Within r²SCAN ΔSCF on r²SCAN+rVV10 geometries, a surface Si atom (bonded to 3 N, and to F of the adsorbate; 0.4 Å below the adsorbate-free surface's top heavy atom; one of 2 alike) beside intact adsorbed SiF4 on clean β-Si3N4(0001) slab (surface coverage 0.67 nm⁻²) (remark: its lab check passed, but had no case like this; the surface is metastable, as it has a lower form; partly dissociated, with a bond stretched by over 18%; at best metastable, as a reacted form is lower) is found to have a core-level Si 2p3/2 binding energy (from the vacuum level of the adsorbate-free surface, calibrated to one measured line) of 107.73 eV, a core-level Si 2p3/2 binding-energy shift (relative to the substrate's own line) of 0.92 eV, an initial-state part of the Si 2p3/2 shift (relative to the substrate's own line) of 0.74 eV and a final-state (screening) part of the Si 2p3/2 shift (relative to the substrate's own line) of 0.18 eV.